{"compound": "TaNiNdCaO6", "space_group": "P-1, triclinic", "method": "r2SCAN+U, with HSE06's ε∞", "highest Γ-point phonon frequency including LO–TO splitting [cm^-1]": 777}